Calculated properties

DFT-PBEsol predicts that TiTaIr₂Co₄ (space group Pmm2, orthorhombic) has a unit-cell parameter a of 3.657 Å, a unit-cell edge length b of 3.674 Å and a lattice constant c of 7.368 Å.
DFT (LDA) gives the InGeO₃(10-10) surface (space group P-31m, trigonal) (d_slab = 4.6 Å) (remark: doubtful: it includes the strain energy of another functional's geometry) a surface energy γ of 1.26 J m⁻².